GGA-PBE gives antipolar orthorhombic hafnium oxide (remark: doubtful: it includes the strain energy of another functional's geometry) a formation energy of -3.44 eV/atom. Experimentally, HfO2 (phase not stated) has a formation enthalpy of -1118 kJ/mol.